Simulation summary

With HSE06 + one-dimensional multiphonon theory, we obtain for rhodium substituting for zirconium in baddeleyite (zirconium(IV) oxide) (net spin moment: 1 μB for charge -2, 0 μB for charge -3) (remark: one charge is never the lowest (negative U); such values missed their lab check badly, and real capture can be far faster) a direct multiphonon electron capture cross-section at 300 K, charge state -2 of 5.8e-21 cm², a direct multiphonon electron capture cross-section at 150 K, charge state -2 of 3.6e-22 cm², a direct multiphonon electron capture cross-section at 450 K, charge state -2 of 2.3e-20 cm², an electron capture coefficient Cn at 300 K by direct multiphonon capture, initial charge state -2 of 3.9e-14 cm³/s and an activation energy of the electron capture cross-section near 300 K, charge state -2 of 0.09 eV.
With HSE06 + one-dimensional multiphonon theory, we obtain for a complex of gallium substituting for silicon and a vacancy on the silicon sublattice in zinc-blende Si₀.₅Ge₀.₅ (atomically ordered alloy, net magnetization 0 μB/cell (q = -1), 1 μB/cell (q = -2)) (remark: the same atoms are lower as another defect; the spin is unsure; the pair isn't bound at some charges; from an extrapolated curve; other routes probably dominate; such values missed their lab check badly, and real capture can be far faster) a direct multiphonon electron capture cross-section at 300 K, charge state -1 of 1.9e-18 cm², a direct multiphonon electron capture cross-section at 150 K, charge state -1 of 2.6e-20 cm², a direct multiphonon electron capture cross-section at 450 K, charge state -1 of 1.1e-17 cm², an electron capture coefficient Cn at 300 K by direct multiphonon capture, initial charge state -1 of 4e-11 cm³/s and an activation energy of the electron capture cross-section near 300 K, charge state -1 of 0.13 eV.
Calculations on rhodium substituting for gallium in indium gallium zinc oxide (space group P2/m, No. 10) (no cation disorder, net spin moment per supercell 1 μB in charge state +1 and 2 μB in charge state 0) with DD-r2SCAN + one-dimensional multiphonon theory with HSE06 coupling (remark: such values missed their lab check badly, and real capture can be far faster) yield a direct multiphonon electron capture cross-section at 300 K, charge state +1 of 3e-16 cm².
Calculations on mercury substituting for hafnium in baddeleyite-type hafnium(IV) oxide (net spin moment: 1 μB for charge -1, 0 μB for charge -2) with HISS + one-dimensional multiphonon theory with HSE06 coupling (remark: the carrier changes its orbital on the way; the host also self-traps holes; from an extrapolated curve; other routes probably dominate; near or past the s-wave limit, so it only shows fast capture; depends on where the coupling is taken; such values missed their lab check badly, and real capture can be far faster) yield a direct multiphonon-emission cross section for valence-band hole capture at 300 K, q = -2 of 1.5e-15 cm².
Calculations on a silver interstitial in 4H-carborundum (N↑ − N↓ equivalent to 1 μB at q = +2 and 0 μB at q = +1, higher-lying local minimum at q = +1) with r2SCAN + one-dimensional multiphonon theory with HSE06 coupling (remark: such values missed their lab check badly, and real capture can be far faster) yield a direct multiphonon-emission cross section for valence-band hole capture at 300 K, q = +1 of 1.9e-17 cm².
Calculations on a complex of a substitutional gold dopant and a substitutional tellurium dopant in elemental silicon (net spin moment: 2 μB for charge +1, 1 μB for charge 0) with DD-r2SCAN + one-dimensional multiphonon theory with HSE06 coupling (remark: the spin is unsure; from an extrapolated curve; such values missed their lab check badly, and real capture can be far faster) yield a direct multiphonon-emission cross section for valence-band hole capture at 300 K, q = 0 of 8.5e-17 cm².
Calculations on Sc on Ga's site next to a vacancy of N in wurtzite GaN (space group P63mc) (net spin 1 μB at charge 0 and 2 μB at charge -1) with DD-r2SCAN + one-dimensional multiphonon theory with HSE06 coupling (remark: the spin is unsure; such values missed their lab check badly, and real capture can be far faster) yield a direct multiphonon electron capture cross-section at 300 K, charge state 0 of 6.1e-17 cm².
With DD-r2SCAN + one-dimensional multiphonon theory with HSE06 coupling, we obtain for P on Al's site in alpha-Al2O3 (space group R-3c) (net spin 1 μB at charge +1 and 0 μB at charge 0) (remark: one charge is never the lowest (negative U); from an extrapolated curve; other routes probably dominate; such values missed their lab check badly, and real capture can be far faster) a direct multiphonon electron capture cross-section at 300 K, charge state +1 of 8.7e-20 cm².
With r2SCAN + one-dimensional multiphonon theory with HSE06 coupling, we obtain for mercury substituting for aluminum in aluminium nitride (net spin moment: 2 μB for charge +1, 1 μB for charge 0) (remark: other routes probably dominate; such values missed their lab check badly, and real capture can be far faster) a direct multiphonon-emission cross section for valence-band hole capture at 300 K, q = 0 of 1.2e-17 cm².
Calculations on arsenic substituting for oxygen in monoclinic gallium sesquioxide (4-fold Ga-coordinated O site, mean distance 2.01 Å, total magnetic moment 1 μB for q = +4 and 0 μB for q = +3) with r2SCAN + one-dimensional multiphonon theory with HSE06 coupling (remark: it has rearranged away from the named sites; one charge is never the lowest (negative U); an unsure charge correction; one vibration describes it poorly; other routes probably dominate; such values missed their lab check badly, and real capture can be far faster) yield a direct multiphonon electron capture cross-section at 300 K, charge state +4 of 2.7e-16 cm².
With DD-r2SCAN + one-dimensional multiphonon theory with HSE06 coupling, we obtain for a vacancy on the oxygen sublattice in disilicon dinitride oxide (space group Cmc2₁, No. 36) (net spin moment: 0 μB for charge +2, 1 μB for charge +1) (remark: one charge is never the lowest (negative U); from an extrapolated curve; other routes probably dominate; such values missed their lab check badly, and real capture can be far faster) a direct multiphonon electron capture cross-section at 300 K, charge state +2 of 2.6e-24 cm².
Calculations on a complex of a substitutional tin dopant and a hydrogen interstitial in germanium (net spin moment: 1 μB for charge 0, 0 μB for charge -1) with r2SCAN + one-dimensional multiphonon theory with HSE06 coupling (remark: one charge is never the lowest (negative U); the carrier changes its orbital on the way; from an extrapolated curve; near or past the s-wave limit, so it only shows fast capture; such values missed their lab check badly, and real capture can be far faster) yield a direct multiphonon-emission cross section for valence-band hole capture at 300 K, q = -1 of 1.5e-13 cm².